| crystal | symmetry | case | theory | electron work function [eV] |
|---|---|---|---|---|
| (111)-oriented NdNi4Cd surface | No. 216 | Ni-terminated, with Nd beneath | r2SCAN | 3.48 |
| (10-12)-oriented HoAgSn surface | No. 186 | Sn-terminated, with Ag and 2 Ho beneath | r2SCAN | 4.06 |